Calculated properties

* CdHg<sub>2</sub>Se<sub>3</sub> (space group Cmc2<sub>1</sub>): mBEEF energy of mixing from CdSe and HgSe in the P63mc structure 4.517 meV/atom